* AuAg4In (space group P3m1), (11-20) surface, 5.9 Å film: r²SCAN mean nearest-neighbor separation 2.778 angstrom, extent of the slab's atomic coordinates along the surface normal 5.332 angstrom, min. internuclear distance 2.625 angstrom